Crystal; Symmetry; Functional; Volume [A^3/atom]
orthorhombic Nb₂Al; Fmmm; PBEsol; 16.9
orthorhombic MgSiPBi; I2₁2₁2₁; HSE06; 25.9
rhombohedral KInO₂; R3̄m; PBEsol+D4; 14.2
tetragonal MoRu₃Al₂; P4/mmm; HSE06; 13.6